DFT results

cadmium zinc telluride (CdZn2Te3) (Cc, monoclinic) by r2SCAN+rVV10 → elastic constant C46 -7.1 GPa
VO2 (C2/c) by r2SCAN+U → elastic constant C11 249 GPa, elastic constant C12 85.9 GPa, elastic constant C13 77.8 GPa, elastic constant C22 135 GPa, elastic constant C23 45.8 GPa, elastic constant C33 165 GPa
Ta3Al5 intermetallic (Cmmm, orthorhombic) by r²SCAN → elastic constant C44 127 GPa, elastic constant C55 141 GPa, elastic constant C66 72.6 GPa
Sr6V9O2S22 (P-1, triclinic) by r²SCAN → elastic constant C44 15.1 GPa, elastic constant C55 34.5 GPa, elastic constant C66 10.7 GPa, elastic constant C14 0.2 GPa, elastic constant C15 0.7 GPa, elastic constant C16 -1.2 GPa
calcium iron nitride (Ca3FeN3) (P63/m, hexagonal) by r²SCAN → elastic constant C11 139 GPa, elastic constant C12 51.9 GPa, elastic constant C13 49.8 GPa, elastic constant C33 185 GPa, elastic constant C44 49.9 GPa
Ba2Pt2Ga3Sn (Cm) by r²SCAN → elastic constant C46 0.7 GPa
TaZn12 intermetallic (I4/mmm, tetragonal) by r²SCAN → elastic constant C11 223 GPa, elastic constant C12 54.3 GPa, elastic constant C13 80.4 GPa, elastic constant C33 166 GPa, elastic constant C44 68.8 GPa, elastic constant C66 51.8 GPa
strontium silver titanium oxide (Sr4AgTi3O12) (Im-3m, cubic) by r²SCAN → elastic constant C11 278 GPa, elastic constant C12 118 GPa, elastic constant C44 97.8 GPa
PrCuPb intermetallic (P63/mmc, hexagonal) by r²SCAN → elastic constant C11 146 GPa, elastic constant C12 53.6 GPa, elastic constant C13 43.9 GPa, elastic constant C33 80.8 GPa, elastic constant C44 47.2 GPa
gadolinium scandium oxide (GdScO3) (Pnma, orthorhombic) by r²SCAN → elastic constant C44 85.9 GPa, elastic constant C55 85.4 GPa, elastic constant C66 106 GPa
La3GeS2 (P-3m1, trigonal) by r2SCAN+rVV10 → elastic constant C11 126 GPa, elastic constant C12 40.5 GPa, elastic constant C13 53.7 GPa, elastic constant C33 98.2 GPa, elastic constant C44 57.7 GPa, elastic constant C14 20.4 GPa
ScFeSi2 (Pbam) by r²SCAN → elastic constant C11 218 GPa, elastic constant C12 55.8 GPa, elastic constant C13 55.1 GPa, elastic constant C22 259 GPa, elastic constant C23 59.5 GPa, elastic constant C33 316 GPa
ZrCuAl5 intermetallic (P4/mmm, tetragonal) by r²SCAN → elastic constant C11 168 GPa, elastic constant C12 36.0 GPa, elastic constant C13 94.7 GPa, elastic constant C33 159 GPa, elastic constant C44 55.5 GPa, elastic constant C66 63.0 GPa
ScZr2Co2 intermetallic (P4/mbm, tetragonal) by r²SCAN → elastic constant C11 133 GPa, elastic constant C12 116 GPa, elastic constant C13 78.1 GPa, elastic constant C33 157 GPa, elastic constant C44 35.1 GPa, elastic constant C66 29.3 GPa
Ca(AsF6)2 (I-42d) by r²SCAN → elastic constant C11 24.0 GPa, elastic constant C12 4.9 GPa, elastic constant C13 4.1 GPa, elastic constant C33 28.3 GPa, elastic constant C44 4.9 GPa, elastic constant C66 0.1 GPa
Ca2CrAsO6 (P21/m, monoclinic) by r2SCAN+U → elastic constant C46 0.0 GPa
lanthanum yttrium gallium germanide (LaYGaGe) (Amm2, orthorhombic) by r²SCAN → elastic constant C44 42.7 GPa, elastic constant C55 35.1 GPa, elastic constant C66 68.4 GPa
Ca2MnAs2 (Ibam) by r²SCAN → elastic constant C44 31.2 GPa, elastic constant C55 43.1 GPa, elastic constant C66 28.5 GPa
barium zinc sulfide (BaZnS2) (Pnma, orthorhombic) by r2SCAN+rVV10 → elastic constant C11 72.1 GPa, elastic constant C12 26.3 GPa, elastic constant C13 40.8 GPa, elastic constant C22 119 GPa, elastic constant C23 48.2 GPa, elastic constant C33 96.8 GPa
Y3Mg3NiPt2 intermetallic (P-62m, hexagonal) by r²SCAN → elastic constant C11 112 GPa, elastic constant C12 67.4 GPa, elastic constant C13 73.6 GPa, elastic constant C33 110 GPa, elastic constant C44 29.7 GPa
RhCu8 intermetallic (I4/mmm, tetragonal) by r²SCAN → elastic constant C11 282 GPa, elastic constant C12 90.6 GPa, elastic constant C13 153 GPa, elastic constant C33 213 GPa, elastic constant C44 86.5 GPa, elastic constant C66 23.7 GPa
titanium manganese ruthenium antimonide (TiMnRuSb) (F-43m, cubic) by r²SCAN → elastic constant C11 381 GPa, elastic constant C12 136 GPa, elastic constant C44 116 GPa
SrFe2OS2 (Pmmn) by r²SCAN → elastic constant C11 120 GPa, elastic constant C12 42.2 GPa, elastic constant C13 33.2 GPa, elastic constant C22 95.6 GPa, elastic constant C23 41.0 GPa, elastic constant C33 97.2 GPa
Ta4NbW5 intermetallic (P4/mmm, tetragonal) by r²SCAN → elastic constant C11 373 GPa, elastic constant C12 198 GPa, elastic constant C13 193 GPa, elastic constant C33 367 GPa, elastic constant C44 62.2 GPa, elastic constant C66 62.4 GPa